Simulation summary

1. Y2MgCu2 [P4/mbm, No. 127]: a calculation of the electrons' pair interaction (RPA screening on LDA's bands) screened Coulomb repulsion μ 0.41
2. Mg2Ir6B [Fm-3m, No. 225]: a calculation of the electrons' pair interaction (RPA screening on LDA's bands) screened Coulomb repulsion μ 0.35
3. Y2Pd7Al12 [P-6, No. 174]: a calculation of the electrons' pair interaction (RPA screening on LDA's bands) screened Coulomb repulsion μ 0.15
4. Ti2CN [R-3m, No. 166]: a calculation of the electrons' pair interaction (RPA screening on LDA's bands) screened Coulomb repulsion μ 0.22
5. ZrCuSn [Pnma]: a calculation of the electrons' pair interaction (RPA screening on LDA's bands) screened Coulomb repulsion μ 0.22